According to PBEsol, ordered Hg₀.₅Zn₀.₅S₀.₅Se₀.₅ in P3m1, no. 156 has an a of 4.044 angstrom and a cell length c of 20.20 angstrom. According to PBE+D3(BJ), TaSSe in P3m1, no. 156 has an a of 3.362 angstrom and a cell length c of 24.66 angstrom. At the PBEsol level, a Pd(Cu) center in CuCo₂BiO₄ (copper cobalt bismuth oxide) in P-1, no. 2 (site fraction 1/4) shows an a of 2.935 angstrom, a b-axis length of 4.844 angstrom, a cell length c of 6.550 angstrom, an average bond length at the dopant site (2 nearest neighbors) of 2.196 angstrom and a relative variation of the volume per atom of 0.328 %. According to rev-vdW-DF2, Cd substituting for Sb in Ge2SbAuTe5 in P3m1 (1 in 4) has an a of 4.233 angstrom, a cell length c of 15.91 angstrom, an average bond length at the dopant site (6 nearest neighbors) of 3.065 angstrom and a relative variation of the volume per atom of -0.621 %. At the PBE level, an As(Si) center (next to 4 Si) in SnSi₂ (tin silicide) in I-4m2, no. 119 (25% As substitution) shows an a of 4.321 angstrom, a cell length c of 16.77 angstrom, an average bond length at the dopant site (4 nearest neighbors) of 2.474 angstrom and a relative variation of the volume per atom of 3.635 %. According to PBEsol, tetragonal GeO₂ has an a of 4.426 angstrom, a cell length c of 2.887 angstrom, a ρ_calc of 6.144 g/cm^3, an average nearest-neighbor distance of 1.885 angstrom and a minimum distance between any two atoms of 1.885 angstrom. When GeO2 (P42/mnm) is measured, a = 4.394, c = 2.852 Å (rutile) and the density is 6.239 g/cm³ (tetragonal, 298 K). According to PBE+D3(BJ), Pt₃S₂Se₄ in P3m1, no. 156 has an a of 3.709 angstrom and a cell length c of 14.26 angstrom. According to PBE, a Zn(Al) center in AlN (aluminum nitride) in F-43m, no. 216 (3.7% Zn substitution) has an a of 4.410 angstrom, an average bond length at the dopant site (4 nearest neighbors) of 2.024 angstrom and a relative variation of the volume per atom of 0.607 %. According to PBEsol, HfTiNbN₃ (hafnium titanium niobium nitride) in C2, no. 5 has an a of 5.338 angstrom, a b-axis length of 9.333 angstrom, a cell length c of 3.086 angstrom, a ρ_calc of 9.559 g/cm^3, an average nearest-neighbor distance of 2.156 angstrom and an average nearest-neighbor distance around Ti (CN = 6) of 2.164 angstrom. At the PBE level, a Mg(Sc) center (site 2 of 2) in ordered Sc₀.₂₅Al₀.₇₅N in Cm, no. 8 (site fraction 1/4) shows an a of 21.16 angstrom, a b-axis length of 3.213 angstrom, a cell length c of 5.606 angstrom, an average bond length at the dopant site (4 nearest neighbors) of 2.055 angstrom and a relative variation of the volume per atom of -0.629 %. According to PBEsol, 4H-ZnS has an a of 3.789 angstrom and a cell length c of 12.40 angstrom. Experiment gives ZnS (P63mc) a = 3.81, c = 12.46 Å (4H). According to PBE, TiWC in P3m1 has an a of 3.008 angstrom, a cell length c of 4.833 angstrom, a ρ_calc of 10.68 g/cm^3, an average nearest-neighbor distance of 2.122 angstrom and a minimum distance between any two atoms of 2.117 angstrom. According to PBE, ordered Sn₀.₂₅Si₀.₇₅ in R3m, no. 160 has an a of 4.073 angstrom and a cell length c of 20.05 angstrom. At the PBE level, Ga substituting for Al in InAlP2 in P-4m2 (1 in 8) shows an a of 4.044 angstrom, a cell length c of 5.739 angstrom, an average bond length at the dopant site (4 nearest neighbors) of 2.413 angstrom and a relative variation of the volume per atom of 0.056 %. According to PBEsol, a film, in (001) orientation, of MgFe₂O₃ (magnesium iron oxide) (thickness: approx. 13 Å) has an a of 2.970 angstrom, an average nearest-neighbor distance of 2.083 angstrom and a geometric thickness (center to center of the outermost atoms) of 10.86 angstrom. At the r2SCAN+rVV10 level, NbMoSSe3 in P3m1 shows an a of 3.353 angstrom and a cell length c of 25.61 angstrom. According to PBE, a Si(Ga) center in CaGaGeH in P3m1, no. 156 (site fraction 1/9) has an a of 4.167 angstrom, a cell length c of 4.790 angstrom, a mean distance between the dopant and the closest atom of 1.622 angstrom and a relative variation of the volume per atom of -0.321 %. At the PBEsol level, ordered InP₀.₆As₀.₄ in Cm, no. 8 shows an a of 7.299 angstrom, a b-axis length of 4.215 angstrom and a cell length c of 17.37 angstrom. At the PBE level, ordered MgSe₀.₅Te₀.₅ in P-6m2, no. 187 shows an a of 4.051 angstrom, a cell length c of 6.696 angstrom, a ρ_calc of 4.452 g/cm^3, an average nearest-neighbor distance of 2.853 angstrom and an average nearest-neighbor distance around Se (CN = 6) of 2.829 angstrom. At the LDA level, NiAs-type PtBi shows an a of 4.337 angstrom, a cell length c of 5.465 angstrom, a ρ_calc of 15.08 g/cm^3, an average nearest-neighbor distance of 2.792 angstrom and a minimum distance between any two atoms of 2.732 angstrom. Measurements on it find a = 4.315, c = 5.49 Å (NiAs type). According to PBEsol, a Si(Ge) center in TiRuGe (titanium ruthenium germanide) in P4/nmm, no. 129 (site fraction 1/8) has an a of 3.936 angstrom, a cell length c of 6.058 angstrom, an average bond length at the dopant site (9 nearest neighbors) of 2.637 angstrom and a relative variation of the volume per atom of -0.474 %. According to PBEsol, Ca₃MnO₄ (calcium manganese oxide) in C2/m, no. 12 (+0.5% biaxial epitaxial strain on (010), i.e. {110} referred to the cubic parent cell) has an a of 10.98 angstrom, a b-axis length of 3.304 angstrom and a cell length c of 5.771 angstrom. According to PBE, a N(O) center (next to 2 Ta) in Ba₂HfTaO₆ (barium hafnium tantalum oxide) in P4/mmm, no. 123 (8.33% N substitution) has an a of 4.164 angstrom, a cell length c of 8.294 angstrom, an average bond length at the dopant site (2 nearest neighbors) of 2.007 angstrom and a relative variation of the volume per atom of 0.159 %. At the PBE level, tantalum-site vanadium (site 1 of 3) in TaSiC₂ in P3m1, no. 156 (11.1% V substitution) shows an a of 3.204 angstrom, a cell length c of 16.49 angstrom, an average bond length at the dopant site (4 nearest neighbors) of 1.962 angstrom and a relative variation of the volume per atom of -1.312 %.